First-principles data

[optB88-vdW//rev-vdW-DF2] reaction TiCl4(g) + 52/9 [Al(CH3)2Cl]2(g) + 13/2 H2(g) → Al3Ti(s) + 13/9 Al(CH3)3(g) + 52/9 Al(CH3)Cl2(g) + 4/3 AlCl3(g) + 13 CH4(g) (remark: this method missed its lab check, putting depositions too far uphill): reaction energy (electronic) = -0.07 eV, reaction free energy ΔG(T = 200 °C, pi = 1 bar for each gas) = -4.73 eV, reaction free energy ΔG(T = 300 °C, pi = 1 bar for each gas) = -5.82 eV, reaction free energy ΔG(T = 400 °C, pi = 1 bar for each gas) = -6.86 eV
[r2SCAN+rVV10//rev-vdW-DF2] reaction Mo(PhEt)2(g) + 16 HCOOH(g) → Mo(s) + 32 CO(g) + 26 H2(g), PhEt: ethylbenzene (remark: this method missed its lab check, putting depositions too far uphill): reaction energy (electronic) = 43.72 eV, reaction free energy ΔG(T = 200 °C, pi = 1 bar for each gas) = 9.58 eV, reaction free energy ΔG(T = 300 °C, pi = 1 bar for each gas) = 3.88 eV, reaction free energy ΔG(T = 400 °C, pi = 1 bar for each gas) = -1.85 eV
[optB88-vdW//rev-vdW-DF2] reaction RuOF4(g) + 3 H2(g) → Ru(s) + H2O(g) + 4 HF(g) (remark: this method missed its lab check, putting depositions too far uphill): reaction energy (electronic) = -4.37 eV, reaction free energy ΔG(T = 200 °C, pi = 1 bar for each gas) = -4.78 eV, reaction free energy ΔG(T = 300 °C, pi = 1 bar for each gas) = -4.96 eV, reaction free energy ΔG(T = 400 °C, pi = 1 bar for each gas) = -5.13 eV
[optB88-vdW//rev-vdW-DF2] the reaction IrCp(CO)2(g) + 29/2 H2O2(g) → Ir(s) + 7 CO2(g) + 17 H2O(g) (remark: this method missed its lab check, putting depositions too far uphill): reaction energy (electronic) = -46.25 eV, reaction free energy ΔG(T = 200 °C, pi = 1 bar for each gas) = -51.73 eV, reaction free energy ΔG(T = 300 °C, pi = 1 bar for each gas) = -52.83 eV, reaction free energy ΔG(T = 400 °C, pi = 1 bar for each gas) = -53.89 eV
[RPBE//rev-vdW-DF2] reaction RuH2(PF3)4(g) + 18 Al(CH3CH(CH2)CH3)3(g) → RuAl6(s) + 12 Al(CH3CH(CH2)CH3)2F(g) + 8 CH3CH(CH3)CH3(g) + 22 CH3C(CH2)CH3(g) + 2 H2(g) + 4 PH3(g) (remark: this method missed its lab check, putting depositions too far uphill): reaction energy (electronic) = -9.93 eV, reaction free energy ΔG(T = 200 °C, pi = 1 bar for each gas) = -34.77 eV, reaction free energy ΔG(T = 300 °C, pi = 1 bar for each gas) = -39.44 eV, reaction free energy ΔG(T = 400 °C, pi = 1 bar for each gas) = -44.06 eV
[r2SCAN+rVV10//rev-vdW-DF2] reaction Rh(EtCp)(chd)(g) + 57/2 N2O(g) → Rh(s) + 13 CO2(g) + 6 H2(g) + 57/2 N2(g) + 5/2 H2O(g), chd: 1,3-cyclohexadiene (remark: this method missed its lab check, putting depositions too far uphill): reaction energy (electronic) = -67.75 eV, reaction free energy ΔG(T = 200 °C, pi = 1 bar for each gas) = -84.14 eV, reaction free energy ΔG(T = 300 °C, pi = 1 bar for each gas) = -87.07 eV, reaction free energy ΔG(T = 400 °C, pi = 1 bar for each gas) = -90.06 eV
[r2SCAN+rVV10//rev-vdW-DF2] the reaction RuSi(s) + SiH2I2(g) → 1/2 Ru2Si3(s) + 1/2 SiI4(g) + H2(g) (remark: not checked against measurements): reaction energy (electronic) = -0.31 eV, reaction free energy ΔG(T = 200 °C, pi = 1 bar for each gas) = -0.47 eV, reaction free energy ΔG(T = 300 °C, pi = 1 bar for each gas) = -0.50 eV, reaction free energy ΔG(T = 400 °C, pi = 1 bar for each gas) = -0.53 eV
[r2SCAN+rVV10//rev-vdW-DF2] reaction RuCp2(g) + SiCl4(g) + 7 H2(g) → RuSi(s) + 5 C2H4(g) + 4 HCl(g) (remark: this method missed its lab check, putting depositions too far uphill): reaction energy (electronic) = 1.54 eV, reaction free energy ΔG(T = 200 °C, pi = 1 bar for each gas) = 1.15 eV, reaction free energy ΔG(T = 300 °C, pi = 1 bar for each gas) = 0.93 eV, reaction free energy ΔG(T = 400 °C, pi = 1 bar for each gas) = 0.72 eV